Computed values

## La₃NbO₇ (#63)
DFT (r2SCAN) results
harmonic mean of the directional hole effective masses: 2.115 m_0

## SnCdGe2N4 (Cm)
DFT (PBEsol) results
remark: doubtful: the gap is so narrow that the bands may be inverted
harmonic mean of the directional hole effective masses: 0.772 m_0